DFT results

At the r²SCAN+rVV10 level, Hf0.5Zr0.5O2:Al,F (P21/c monoclinic) with 3.12% cation-site Al and 1.56% anion-site F (stress-free, Zr16Hf15AlO63F SQS supercell, one configuration) (remark: not checked against measurements) shows a shortest lattice parameter of the pseudocubic cell of 5.108 Å, an intermediate axis length of the pseudocubic unit cell of 5.185 Å and a length of the longest pseudocubic cell edge of 5.293 Å.
At the r²SCAN-D4//PBE0-D3(BJ) level, the gas-phase reaction Ni(dmap)2 + H2O → Ni(OH)(dmap) + Hdmap (dmap: 1-dimethylamino-2-propoxo) (remark: not checked against measurements; a ground state's spin is unsure) shows a reaction enthalpy at 298 K of 94.5 kJ mol⁻¹.
According to ωB97M-V/C-PCM//B3LYP-D4, the aqueous cleavage of the Hf-O bond of Hf(OH)3-OTi(OH)3 (a cluster model of doped or mixed HfO2) by F⁻ (microsolvated by 3 extra waters, 1 mol/L etchant, metal binds the entering ligand first) (remark: this method missed its lab check; the metal has fewer neighbors than in many solids, so may react far more easily than its film; the metal may hold too few waters; ωB97M-V's barriers on metals are below measured ones; forms with a further bridge, which can be much lower, were left out) has an overall free-energy barrier ΔG‡ (25 °C, largest climb from the reactants or any earlier minimum) of 74.1 kJ mol⁻¹ and a common logarithm of the transition-state theory (TST) rate per bond per second in 1 molar etchant at 25 °C of -0.2.
According to DFT-r2SCAN, interstitial F at the 30° Shockley partial in silicon (Si) (Fd-3m) (Burgers vector 1/6⟨112⟩, line along ⟨110⟩, glide plane (111), core structure: glide set, with its core atoms paired along the line, one defect per 15.4 Å of line) has a nearest-neighbor distance of F at the dislocation core, charge state -1 of 1.75 Å, a Löwdin Q(F), core site, charge state -1 of -0.54 e, a lowest-energy site to core center distance (q = -1) of 0.4 Å and an excess Voronoi volume of its most stable site in the clean dislocation core, for charge state -1 of 4.5 %.
At the ωB97X-D3(BJ) level, gaseous Sc(NH2)2⁺ (singlet, cation of: diamidoscandium) shows a q_Hirshfeld(Sc) of 1.18 e and a Hirshfeld partial charge of each amido group of -0.09 e.
At the B2GP-PLYP-D3(BJ)//ωB97X-D3(BJ) level, the gas-phase dissociative ionization e⁻ + Y(vinyl)Cl2 → YCl2 + C2H3⁺ + 2 e⁻ (remark: not checked against measurements) shows a 0 K thermochemical limit for the reaction of 12.04 eV.
At the r²SCAN+rVV10 level, the reaction [C4H12NSi]* + Mo(cht)(CO)3 → [C4H12NSi]Mo(cht)(CO)2* + CO (Mo(cht)(CO)3 = tricarbonyl(cycloheptatriene)molybdenum) at a full inhibitor layer of bis(dimethylamino)dimethylsilane (bound by SiMe2(NMe2)2 + H* → SiC4H12N* + C2H7N; 1.8 per nm²) on amorphous Al2O3 with 7.2 OH per nm² (1.11 nm² cell) (remark: not checked against measurements; a spectator ligand has slipped on or left its metal; an unconfirmed saddle; one patch of a glass that a learned potential made; the slab has a lower form) shows a transition-state energy referenced to the reactants at infinite separation of 1.13 eV and an Ea from the adsorbed state of 1.80 eV.
According to scalar-relativistic PBE0, a free pair of neutral lanthanum and mercury atoms (lowest potential curve found, separated-atom asymptote set to zero) (remark: not checked against measurements) has an E_int at R = 1.5 Å of 44.49 eV, an E_int at R = 1.6 Å of 30.65 eV, an E_int at R = 1.8 Å of 14.69 eV, an E_int at R = 2 Å of 6.990 eV, an E_int at R = 2.2 Å of 3.134 eV and an E_int at R = 2.4 Å of 1.188 eV.
At the PBE0-D3(BJ) level, the gas-phase reaction Ga(NMe2) → GaH + MeN=CH2 (remark: not checked against measurements) shows a reaction enthalpy at 298 K of 185.8 kJ mol⁻¹ and an entropy of reaction, ΔS_rxn (T = 298 K, P = 1 bar) of 144 J/(mol K).
At the RPBE//r²SCAN+rVV10 level, the reaction BCl3 → BCl2* + Cl* (dissociative adsorption) on bare α-quartz SiO2(0001), closed by siloxane bridges (1.44 nm² cell) (remark: not checked against measurements; may be largely strain) shows a ΔE_rxn (separated reactants → product) of 3.98 eV.
At the B3LYP-D4/C-PCM level, the aqueous oxidation of the Si-Si bond of SiH2(OH)-Si(SiH3)2GeH3 (a cluster model of SiGe) by peracetic acid (3 additional explicit water molecules, 1 M etchant, stepwise oxidation) (remark: this method missed its lab check) shows a Gibbs free energy increase at 25 °C between the two points that define the ωB97M-V barrier of 73.5 kJ mol⁻¹.
According to r²SCAN + Boltzmann transport with a constant mean free path, gamma-TiH (P42/mmc) (r2SCAN structure) (remark: not checked against measurements; the lattice has imaginary phonons at 295 K in one or more functionals) has a transverse orbital magnetoresistance Δρ/ρ at Bλ = 100 T nm (averaged over three axes) of 1.3 %, a transverse orbital magnetoresistance Δρ/ρ at Bλ = 1000 T nm (averaged over three axes) of 44 %, a three-axis-averaged longitudinal orbital magnetoresistance at Bλ = 100 T·nm of 0.19 % and a three-axis-averaged longitudinal orbital magnetoresistance at Bλ = 1000 T·nm of 6.1 %.
According to B2GP-PLYP-D3(BJ)//ωB97X-D3(BJ), gaseous TiHF2 (name: difluorohydridotitanium) (remark: not checked against measurements) has a VIE of 9.40 eV, an adiabatic ionisation energy of 8.99 eV, an EA (vertical) of 0.82 eV, an electron affinity E(optimized neutral) − E(optimized anion) of 1.06 eV and an anion vertical detachment energy of 1.34 eV.
At the r²SCAN-D4//ωB97X-D3(BJ) level, the gas-phase dissociative electron attachment e⁻ + Ni(EtCp)(OH) → Ni(EtCp)⁻ + OH (remark: not checked against measurements; a ground state's spin is unsure) shows a 0 K thermochemical limit for the reaction of 3.54 eV.
At the ωB97X-D3(BJ) level, gaseous BCl3 (name: boron trichloride) shows a harmonic wavenumber of normal mode 1 of 6 in order of increasing frequency of 255 cm⁻¹, a harmonic wavenumber of normal mode 2 of 6 in order of increasing frequency of 255 cm⁻¹, a harmonic wavenumber of normal mode 3 of 6 in order of increasing frequency of 462 cm⁻¹, a harmonic wavenumber of normal mode 4 of 6 in order of increasing frequency of 481 cm⁻¹, a harmonic wavenumber of normal mode 5 of 6 in order of increasing frequency of 988 cm⁻¹ and a harmonic wavenumber of normal mode 6 of 6 in order of increasing frequency of 988 cm⁻¹.
At the r²SCAN+rVV10 level, SiCl4 adsorbed on bare monoclinic ZrO2(-111) (coverage 0.75 per nm², intact) (remark: not checked against measurements; at best metastable, as a reacted form is lower in r2SCAN+rVV10) shows an adsorption energy (negative if bound) of -1.73 eV.
At the RPBE//rev-vdW-DF2 level, the reaction MoOCl4* → MoCl4* + O* on Mo(110) precovered with 5.3 NH per nm² (1.12 nm² cell) (remark: the layer rearranges into a higher form than its reference, and a lower one may exist) shows a transition-state energy relative to the gas-phase reactant of -3.13 eV and a transition-state energy relative to that on the clean surface, both referenced to the gas phase of 0.64 eV.
According to r²SCAN with a full core hole, an O atom (neighbours Ga at 1.81 Å (which has 4 O), Ga at 1.99 Å (5 O), In at 2.10 Å (6 O)) in amorphous indium-gallium oxide (3:1 In:Ga) (pristine, quenched model 2, 1 eV broadening, energies calibrated against the measured ZnO peak) (remark: not checked against measurements; a learned potential made the glass) has an oxygen K-edge photoabsorption cross section at peak 1 of 3 of 0.93 Mb, a X-ray absorption cross-section σ at the 2nd of 3 O K-edge peaks of 0.78 Mb and a photoabsorption cross-section σ at the 3rd of 3 O K-edge peaks of 0.79 Mb.
At the transition-state theory on rev-vdW-DF2//r²SCAN+rVV10 level, the reaction Hf(NMe2)4 → C8H23HfN4* + H* (by C-H scission; Hf(NMe2)4 = tetrakis(dimethylamido)hafnium) at a full inhibitor layer of CF3COOH (bound by CF3COOH → C2OF3* + O* + ½ H2; 3.4 per nm²), less one molecule per cell, on bare (110) face of tungsten (lateral cell area 1.48 nm², under 10 Pa of gas) (remark: not checked against measurements; with estimated vibrations) shows a log10 of the reaction probability per surface collision at 250 °C of -0.2.
According to transition-state theory on PBEsol with r²SCAN+rVV10's prefactor, an adsorbed Ru monomer on Cu(110) stretched biaxially by 1.5% (remark: not checked against measurements; the adatom is metastable, as it's lower once it enters or rearranges the surface) has a hop frequency per pathway in the second easiest direction at 25 °C of 4.9e-23 s⁻¹, a hop frequency per pathway in the second easiest direction at 100 °C of 5.1e-16 s⁻¹, a hop frequency per pathway in the second easiest direction at 250 °C of 5e-08 s⁻¹ and a hop frequency per pathway in the second easiest direction at 400 °C of 0.0014 s⁻¹.
At the r²SCAN+rVV10 level, the reaction Si-CH3 + NH3 → Si-NH2 + CH4 of one molecule with one Si-CH3 bond in hydrogenated amorphous silicon carbonitride (SiCN:H) with 39% H (modelled as Si36N22C28H54) (at one 1.85 Å bond picked for a low product, with the attacked Si bonded to 2 N and 2 C, and the leaving C to 3 H and 1 Si at angles of 108°, 110° and 114° to the bond) (remark: barely checked against measurements; the glass is a bond-switching model; probably about 0.2 eV too low, to judge by coupled cluster on molecules) shows a relative TS energy ΔETS (w.r.t. the gas-phase reactant and guest-free glass) of 3.39 eV and an Ea (from the molecule's lowest state next to the bond) of 3.72 eV.
At the LAK on r²SCAN geometries level, an O atom (bonded to 1 In, 1 Ga and 1 Zn; 3.00 Å from the defect) at interstitial H (charge -1; as H on metal; nearest metals Zn at 1.7 Å, Ga at 1.7 Å, Zn at 2.3 Å, Zn at 2.7 Å and Ga at 3.1 Å) in a-InGaZnO (In:Ga:Zn = 4:1:1) (remark: such values missed their lab check; a learned potential made the glass; usually not the lowest form at this charge) shows a ¹⁷O C_Q of 4.64 MHz.
At the r²SCAN-D4/SMD//B3LYP-D4 with no outer waters level, the aqueous conversion of [Hf(NH2O)(OH)(H2O)5]²⁺ (distorted dodecahedral, singlet, ligand bound by 1 O on N and 1 amine N) to [Hf(NH2OH)(OH)2(H2O)4]²⁺ (pentagonal bipyramidal, singlet, ligand bound by 1 O on N, protonated at amine N) (balanced by liquid water; ligand, in any protonation state: hydroxylamine) (remark: not checked against measurements) shows a standard Gibbs free energy change at 25 °C of -9.2 kJ mol⁻¹.
According to DFT-PBEsol, polar orthorhombic (Pca21) HfO2 with Sn on 6.25% of the cation sites (stress-free, Hf30Sn2O64 SQS supercell, one configuration) has a mean static relative permittivity at constant strain of 22.2, a low-frequency dielectric constant along [100], the long axis, at constant strain of 19.6, a clamped static relative permittivity along b of 24.3 and a static k value along the polar c axis at fixed strain of 22.7.